DFT results

Within DFT (r2SCAN), an O atom (bonded to 1 In and 2 Ga; 2.88 Å from the defect) at an O vacancy holding two H (charge 0; as two H on metals; the missing O was bonded to 3 In and 1 Zn; nearest metals In at 1.8 Å, Zn at 2.0 Å, In at 2.2 Å, In at 2.6 Å and Ga at 3.5 Å) in a-InGaZnO4 (remark: such values missed their lab check; a learned potential made the glass; includes a lasting rearrangement of the glass) is found to have a ¹⁷O C_Q of 5.34 MHz and a quadrupolar asymmetry of 0.77.

Within HSE06 on r2SCAN geometries, an O atom (bonded to 4 In; 2.71 Å from the defect) at an O vacancy holding two H (charge 0; as two H on metals; the missing O was bonded to 3 In and 1 Zn; nearest metals In at 2.1 Å, In at 2.1 Å, In at 2.1 Å, In at 3.3 Å and In at 3.8 Å) in non-crystalline In–Ga–Zn oxide with [In]:[Ga]:[Zn] = 4:1:1 (remark: such values missed their lab check; a learned potential made the glass; includes a lasting rearrangement of the glass; the sign means little, as η is near 1) is found to have a ¹⁷O C_Q of 2.64 MHz.

An O atom (bonded to 1 In, 1 Ga and 1 Zn; 3.45 Å from the defect) at interstitial H (charge -1; as H on metal; nearest metals Zn at 1.8 Å, In at 1.9 Å, Zn at 2.8 Å, Ga at 3.0 Å and Zn at 3.2 Å) in non-crystalline In–Ga–Zn oxide with [In]:[Ga]:[Zn] = 1:2:1 was studied in HSE06 on r2SCAN geometries (remark: such values missed their lab check; a learned potential made the glass; usually not the lowest form at this charge; includes a lasting rearrangement of the glass), where its ¹⁷O C_Q equals 5.23 MHz.

Within DFT (r2SCAN), an O atom (bonded to 3 In and 1 Zn at 2.08 to 2.19 Å) in amorphous indium zinc oxide with an atomic In:Zn ratio of 2:1 (quenched sample no. 1, free of defects) (remark: such values missed their lab check; a learned potential made the glass) is found to have a ¹⁷O C_Q of 1.50 MHz and a quadrupolar asymmetry of 0.65.

Within LAK on r2SCAN geometries, an O atom (bonded to 1 Ga and 2 Zn; 3.21 Å from the defect) at interstitial H (charge -1; as H on metal; nearest metals Zn at 1.8 Å, In at 1.8 Å, Ga at 2.5 Å, Ga at 3.1 Å and In at 3.2 Å) in non-crystalline In–Ga–Zn oxide with [In]:[Ga]:[Zn] = 2:2:1 (remark: such values missed their lab check; a learned potential made the glass; usually not the lowest form at this charge) is found to have a ¹⁷O C_Q of 2.84 MHz.

Within DFT (r2SCAN), an O atom (bonded to 3 Ga; 2.65 Å from the defect) at an O vacancy holding one H (charge -1; as H on metal; the missing O was bonded to 3 Ga; nearest metals Ga at 1.3 Å, Ga at 1.8 Å, Ga at 2.5 Å, Ga at 3.0 Å and Ga at 3.1 Å) in amorphous Ga2O3 (remark: such values missed their lab check; a learned potential made the glass; metals trap two of the electrons, and in HSE06 such forms are almost never as stable as charge +1) is found to have a ¹⁷O C_Q of 4.99 MHz and a quadrupolar asymmetry of 0.14.

Within DFT (r2SCAN), an O atom (bonded to 2 In and 1 Ga; to 3 In and 1 Ga without the defect; 1.49 Å from the defect) at interstitial H (charge -1; as a hydroxyl; nearest metals Ga at 2.4 Å, In at 2.5 Å, Ga at 2.6 Å, In at 2.6 Å and In at 2.7 Å) in amorphous In-Ga oxide (In:Ga = 2:1) (remark: such values missed their lab check; a learned potential made the glass; metals trap two of the electrons, and in HSE06 such forms are almost never as stable as charge +1) is found to have a ¹⁷O C_Q of 3.19 MHz and a quadrupolar asymmetry of 0.72.

An O atom (bonded to 2 Ga and 1 Zn at 1.85 to 2.06 Å) in non-crystalline In–Ga–Zn oxide with [In]:[Ga]:[Zn] = 1:1:4 (quenched sample no. 2, free of defects) was studied in DFT (r2SCAN) (remark: such values missed their lab check; a learned potential made the glass), where its ¹⁷O C_Q equals -3.62 MHz and its quadrupolar asymmetry equals 0.34.

Within HSE06 on r2SCAN geometries, an O atom (neighbours Zn at 1.91 Å (which has 4 O), Zn at 1.95 Å (3 O), Zn at 1.98 Å (4 O), In at 2.15 Å (6 O); 2.37 Å from the defect) at an O vacancy holding one H (charge -1; as H on metal; the missing O was bonded to 2 In and 2 Zn; nearest metals Zn at 1.9 Å, Zn at 2.0 Å, In at 2.2 Å, In at 2.4 Å and Zn at 3.3 Å) in amorphous indium zinc oxide with an atomic In:Zn ratio of 1:2 (remark: such values missed their lab check; a learned potential made the glass; it may ionize in a larger cell; metals trap two of the electrons, and in HSE06 such forms are almost never as stable as charge +1; the sign means little, as η is near 1) is found to have a ¹⁷O C_Q of 2.55 MHz and a quadrupolar asymmetry of 1.

Within LAK on r2SCAN geometries, an O atom (bonded to 2 Ga and 1 Zn; 3.27 Å from the defect) at an O vacancy holding one H (charge +1; as H on metal; the missing O was bonded to 2 In, 1 Ga and 1 Zn; nearest metals In at 2.1 Å, Zn at 2.2 Å, In at 2.2 Å, Ga at 2.4 Å and In at 3.6 Å) in non-crystalline In–Ga–Zn oxide with [In]:[Ga]:[Zn] = 10:1:1 (remark: such values missed their lab check; a learned potential made the glass) is found to have a ¹⁷O C_Q of 4.07 MHz.

An O atom (bonded to 1 Ga and 3 Zn; 3.15 Å from the defect) at an O vacancy (charge 0; the missing O was bonded to 2 Ga and 1 Zn; nearest metals Ga at 1.6 Å, Ga at 1.6 Å, Zn at 2.9 Å, Zn at 3.4 Å and Zn at 3.4 Å) in amorphous gallium zinc oxide with an atomic Ga:Zn ratio of 1:2 was studied in DFT (r2SCAN) (remark: such values missed their lab check; a learned potential made the glass; includes a lasting rearrangement of the glass), where its ¹⁷O C_Q equals 2.92 MHz and its quadrupolar asymmetry equals 0.67.

An O atom (bonded to 4 In; 3.66 Å from the defect) at an O vacancy holding one H (charge +1; as H on metal; the missing O was bonded to 4 In; nearest metals In at 2.0 Å, In at 2.4 Å, In at 2.5 Å, In at 2.6 Å and In at 3.2 Å) in amorphous indium gallium oxide with an atomic In:Ga ratio of 3:1 was studied in LAK on r2SCAN geometries (remark: such values missed their lab check; a learned potential made the glass), where its ¹⁷O C_Q equals -1.74 MHz.